Calculations on interstitial N in α-Al2O3 (R-3c) (charge +1, spin 1, about C1 symmetry, nucleus: O with 4 Al at 1.87 to 1.99 Å, 2.47 Å from the atom with the most spin) with DD-PBE0 on HSE06 geometries (remark: a lower, rearranged state exists; the ground state is unsure) yield a ¹⁷O Fermi contact term of -9.08 MHz, an anisotropic ¹⁷O hyperfine coupling constant b (A∥ = a + 2b) of -4.13 MHz, a ¹⁷O quadrupolar coupling constant C_Q of 2.39 MHz and a site spin magnetisation (Voronoi-cell integration) of 0.042 electrons.